Computed values

r2SCAN gives a Zn5Ga12O2N14(010) slab in Imm2 (remark: may be polar) a surface formation energy of 1.02 J/m^2.

r2SCAN predicts that a Hf5Ge3B(11-20) slab in P6_3/mcm has a surface formation energy of 1.95 J/m^2.

r2SCAN predicts that a HfTaC2(110) slab in P4/mmm has a surface formation energy of 1.65 J/m^2.

r2SCAN predicts that the (210) surface of BaLaTi2O5N in Pmc21 has a surface formation energy of 1.13 J/m^2.

r2SCAN gives a LaNi2P2(101) slab in I4/mmm (spin-unpolarized) a surface formation energy of 1.15 J/m^2.

r2SCAN gives a Ru3RhSb9Te3(13-41) slab in R3 (remark: may be polar) a surface formation energy of 0.97 J/m^2.

PBEsol gives a MoZn2(20-21) slab in P6_3/mmc a surface formation energy of 2.12 J/m^2.

r²SCAN+rVV10 gives a Ti2Co2SnTe(101) slab in I-42d (spin-unpolarized) a surface formation energy of 2.18 J/m^2.

r2SCAN gives the (100) surface of Rb2HfO3 in Cmcm a surface formation energy of 0.45 J/m^2.

r²SCAN+rVV10 gives a Pt4Ge3SiTe4(10-11) slab in R3 a surface formation energy of 1.10 J/m^2.

r2SCAN predicts that the (310) surface of SnGe2O6 in C2/c (remark: perhaps lowered by a distortion) has a surface formation energy of 0.99 J/m^2.

PBEsol predicts that a TiVTc4(101) slab in P4/mmm has a surface formation energy of 3.23 J/m^2.